Simulation summary

When monoclinic Ba$_{2}$Rh$_{2}$Si (C2/c) is calculated with r²SCAN, the second-order elastic constant C$_{44}$ is 15.5 GPa, the second-order elastic constant C$_{55}$ is 16.9 GPa, the second-order elastic constant C$_{66}$ is 12.6 GPa, the second-order elastic constant C$_{15}$ is -1.6 GPa, the second-order elastic constant C$_{25}$ is 5.0 GPa and the second-order elastic constant C$_{35}$ is -1.0 GPa.